Computed values

Within r2SCAN+rVV10, In on W's site in 2H-WSe2 [P63/mmc] is found to have a r$_{min}$(In–Se), charge state q = 0 of 2.65 angstrom, a displacement of In from the lattice site in charge state 0 of 0.10 angstrom, a r$_{min}$(In–Se), charge state q = -2 of 2.63 angstrom and a displacement of In from the lattice site in charge state -2 of 0.10 angstrom.